Within ωB97X-D3(BJ), the gas-phase insertion NbH3Cp2 + SiH2 → NbH2(SiH3)Cp2 is found to have a Nb–H distance in the product (broken bond) of 3.45 Å, a Nb–H Mayer bond order in the product (broken bond) of 0.00, a length of the newly formed Nb–Si bond in the product of 2.55 Å, a Mayer bond order between the newly bonded Nb and Si atoms in the product of 0.87, a length of the newly formed Si–H bond in the product of 1.50 Å and a Mayer bond order between the newly bonded Si and H atoms in the product of 0.94.

Within ωB97X-D3(BJ), the exchange reaction NbF5(g) + Si2H6(g) → NbHF4(g) + SiH3SiH2F(g) is found to have a r(Nb–H) for the bond formed in the first product of 1.73 Å, a Mayer bond order (MBO) of the newly formed Nb–H bond in the first product of 0.96, a q_Nb (Hirshfeld, product 1) of 1.05 e, a new Si–F bond length in the second product of 1.61 Å, a Mayer bond order (MBO) of the newly formed Si–F bond in the second product of 1.06 and a Hirshfeld net atomic charge on the silicon atom at the site of reaction in the second product of 0.33 e.

the exchange reaction Nb(CH3)3Cl2(g) + BH3(g) → NbH(CH3)3Cl(g) + BH2Cl(g) was studied in ωB97X-D3(BJ), where its r(Nb–H) for the bond formed in the first product equals 1.72 Å, its Mayer bond order (MBO) of the newly formed Nb–H bond in the first product equals 0.94 and its q_Nb (Hirshfeld, product 1) equals 0.75 e.

Within ωB97X-D3(BJ), gaseous NbH⁺ (quartet, cation of: niobium monohydride) is found to have an internuclear separation R(Nb–H) of 1.726 Å.